First-principles data

r2SCAN+D4 predicts that antimony(III) bromide (space group Pnma, orthorhombic) has a frequency of ¹²¹Sb's highest NQR line of 84.0 MHz.